hafnium oxide (space group No. 29) by DFT-HSE06 -> magnetization M 0.00 μB/atom
Al1 Ir1 O4 (space group No. 109) by DFT-r2SCAN (remark: the magnetic order is undecided) -> largest local moment 0.30 μB, magnetisation μ$_{0M}$ 0.00 T, Fermi-level spin polarization magnitude 0.00 %, lowest energy among non-FM spin configurations, referenced to FM -4 meV per magnetic atom
C6 Cu3 Ge2 Li4 (space group No. 150) by DFT-r2SCAN -> calculated energy gap 0.00 eV
Ag1 Al1 Au1 Ga1 Te4 (space group No. 82) by r2SCAN+rVV10 -> ρ 6.34 g/cm^3, signed distance to the hull of all other phases (positive above) 26 meV/atom, atomization energy per atom 3.27 eV per atom